PBEsol run on Ta4SnC2P in P-6m2, hexagonal, (11-20) face, 8.1 Å film finished: E_vac − E_F = 4.22 eV
PBEsol run on La2Fe3 in P-3m1, trigonal, (10-10) face, 7.0 Å film finished: E_vac − E_F = 3.17 eV
r2SCAN+SOC run on PtSbAs in P21/c, (010) surface, 9.4 Å film finished: E_vac − E_F = 4.95 eV
r2SCAN+SOC run on La3In2Ga2 in C2/m, monoclinic, (010) face, 10.4 Å film finished: E_vac − E_F = 3.03 eV
r2SCAN run on PdCd in P4/mmm, (110) surface, 4.2 Å film finished: E_vac − E_F = 4.21 eV
r2SCAN run on CaIr2Sn2 in P4/nmm, (110) surface, 4.4 Å film finished: E_vac − E_F = 3.84 eV
r2SCAN run on In5Sn6 in C2/m, (100) surface, 9.1 Å film finished: E_vac − E_F = 4.12 eV
WC run on IrSiTe in P21/c, (001) surface, 5.8 Å film (remark: doubtful) finished: E_vac − E_F = 4.89 eV
PBEsol run on HfZrNb2N4 in P3m1, trigonal, (11-20) face, 7.6 Å film finished: E_vac − E_F = 3.93 eV
LDA run on Sr2Cu, (110) film, about 8 Å thick, with Au for the outermost Cu finished: E_vac − E_F = 2.80 eV
HSE12 run on TiPd5Cu2 in I4/mmm, tetragonal, (100) face, 9.8 Å film finished: E_vac − E_F = 4.49 eV
rev-vdW-DF2 run on Ta5Nb4Pd in P4/mmm, tetragonal, (101) face, 12.8 Å film finished: E_vac − E_F = 3.81 eV
PBEsol run on MgAuSb in F-43m, cubic, (110) face, 11.4 Å film finished: E_vac − E_F = 4.23 eV
r2SCAN run on Ti2Se in C2/m, monoclinic, (001) face, 9.1 Å film finished: E_vac − E_F = 3.43 eV
BEEF-vdW run on La2O in P4/mmm, tetragonal, (110) face, 10.2 Å film finished: E_vac − E_F = 2.78 eV
SOGGA run on SrAu2AgGe, (010) film, about 9 Å thick ({100} on the underlying tetragonal axes), with Pb for the outermost Ge finished: E_vac − E_F = 3.48 eV